rutile titania, Nb incorporated on the Ti sublattice, 1 of 8 replaced | PBEsol | cell parameter a 4.628 Å | unit cell dimension c 2.957 Å | ⟨d_NN⟩ (dopant site, 6-fold coordination) 1.978 Å | relative variation of the volume per atom 1.649 %